## amorphous InGaZnO4 of low density (5.24 g/cm³), O atom (bonded to 2 Ga and 1 Zn; to 1 In, 1 Ga and 1 Zn without the defect; 3.00 Å from the defect) at interstitial H (charge -1; as a hydroxyl; nearest metals Zn at 2.6 Å, In at 2.7 Å, In at 2.7 Å, Ga at 3.0 Å and Ga at 3.3 Å)
HSE06 on r²SCAN geometries results
remark: such values missed their lab check; a learned potential made the glass; metals trap two of the electrons, and in HSE06 such forms are almost never as stable as charge +1; includes a lasting rearrangement of the glass
¹⁷O QCC (C_Q): 6.35 MHz